DFT results

Calculations on intact adsorbed CF3COOH on dried a-SiO2 with strained, exposed Si atoms and 1.4 free OH groups per nm² (areal coverage of 0.69 per square nanometer) with r²SCAN on r²SCAN+rVV10 geometries (remark: one small patch, and a learned potential made the glass; the surface is metastable, as it has a lower form; at best metastable, as a reacted form is lower) yield an adsorption-induced vacuum level shift ΔE_vac (relative to the surface without adsorbate) of -0.72 eV.